Q: What does PET-OMat-S (machine-learned potential) give for Ta3Mo4 (space group R3m)?
A: The lowest optical-branch frequency at the BZ center (negative for an imaginary mode) is 123.4 cm^-1.

Task: estimate the HSE06 result for Sc₅Ag₄Si (space group P4/mmm).
Answer: lowest optical-branch frequency at the BZ center (negative for an imaginary mode) 39.73 cm^-1

Task: estimate the PBEsol result for Nb₃WAl₂B₂ (space group P3m1).
Answer: lowest optical-branch frequency at the BZ center (negative for an imaginary mode) 78.17 cm^-1

Task: estimate the PET-OMat-S (machine-learned potential) result for Hf3RuCo2 (space group P-3m1).
Answer: lowest optical-branch frequency at the BZ center (negative for an imaginary mode) 69.31 cm^-1

Q: What does PBEsol give for BaPbIrGe2 (space group I4mm)?
A: The lowest optical-branch frequency at the BZ center (negative for an imaginary mode) is 60.65 cm^-1.

Q: What does PBEsol give for IrPtAg₂Al₄ (space group P4mm)?
A: The lowest optical-branch frequency at the BZ center (negative for an imaginary mode) is 42.93 cm^-1.

Q: What does PBEsol give for IrPd₈ (space group I4/mmm)?
A: The lowest optical-branch frequency at the BZ center (negative for an imaginary mode) is 119.5 cm^-1.

Task: estimate the SevenNet-0 (machine-learned potential) result for BaPdBiO₆ (space group P312).
Answer: lowest optical-branch frequency at the BZ center (negative for an imaginary mode) 87.62 cm^-1

Q: What does MACE-MPA-0 (machine-learned potential) give for RuCo2AlC (space group P4/mmm)?
A: The lowest optical-branch frequency at the BZ center (negative for an imaginary mode) is 59.94 cm^-1.

Q: What does MACE-MPA-0 (machine-learned potential) give for Y6Co4AgAu (space group I4/mmm)?
A: The lowest optical-branch frequency at the BZ center (negative for an imaginary mode) is 46.96 cm^-1.

Q: What does EAM (force field) give for Ag7Ni2 (space group I4/mmm)?
A: The lowest optical-branch frequency at the BZ center (negative for an imaginary mode) is 39.63 cm^-1.

Task: estimate the PET-MAD-S 1.6 (machine-learned potential) result for Hf₄InGe (space group Cmmm).
Answer: lowest optical-branch frequency at the BZ center (negative for an imaginary mode) 62.37 cm^-1

Task: estimate the PET-OMAD-S (machine-learned potential) result for Sc₈Au₆CdIn (space group C2/m).
Answer: lowest optical-branch frequency at the BZ center (negative for an imaginary mode) 23.51 cm^-1

Task: estimate the PBEsol result for Sc₂Rh₄Ag₂B (space group I4/mmm).
Answer: lowest optical-branch frequency at the BZ center (negative for an imaginary mode) 86.51 cm^-1

Q: What does PET-OMat-S (machine-learned potential) give for CuInSTe (space group R3m)?
A: The lowest optical-branch frequency at the BZ center (negative for an imaginary mode) is 33.21 cm^-1.

Q: What does HSE06 give for Sc₄AlC₂Pb (space group P6̄m2)?
A: The lowest optical-branch frequency at the BZ center (negative for an imaginary mode) is 57.18 cm^-1.

Q: What does PET-OMat-S (machine-learned potential) give for Ca₂GaSe₄ (space group P2₁/c)?
A: The lowest optical-branch frequency at the BZ center (negative for an imaginary mode) is 26.22 cm^-1.

Q: What does HSE06+D3(BJ) give for C₅H₄N₂O₂ (space group P2₁/m) (at a pressure of 4 GPa)?
A: The lowest optical-branch frequency at the BZ center (negative for an imaginary mode) is 61.89 cm^-1.

Q: What does SevenNet-0 (machine-learned potential) give for Ti₂TaRu (space group Ama2)?
A: The lowest optical-branch frequency at the BZ center (negative for an imaginary mode) is 43.16 cm^-1.

Task: estimate the rVV10 result for C12H4N2Te2 (space group P-1).
Answer: lowest optical-branch frequency at the BZ center (negative for an imaginary mode) 17.57 cm^-1

In experiments on BaTiO3 (Amm2), the refractive index is 2.395 (orthorhombic, at 589 nm, least principal value). In experiments on BaTiO3 (P4mm), the electronic permittivity is 5.8 (square of refractive index).
Q: What does r2SCAN give for orthorhombic BaTiO₃?
A: The lowest optical-branch frequency at the BZ center (negative for an imaginary mode) is -73.40 cm^-1, the orientationally averaged electronic relative permittivity ε_r,∞ is 5.294 and the static refractive index n(0) averaged over directions is 2.301.

Q: What does Stillinger-Weber (force field) give for HgZnTe2 (space group P63mc)?
A: The lowest optical-branch frequency at the BZ center (negative for an imaginary mode) is 26.37 cm^-1.

Task: estimate the GFN1-xTB (tight binding) result for B₅P₂As₂Sb (space group R3m).
Answer: lowest optical-branch frequency at the BZ center (negative for an imaginary mode) 73.02 cm^-1

Task: estimate the MACE-MPA-0 (machine-learned potential) result for Ti4IrAl5 (space group P4/mmm).
Answer: lowest optical-branch frequency at the BZ center (negative for an imaginary mode) 67.79 cm^-1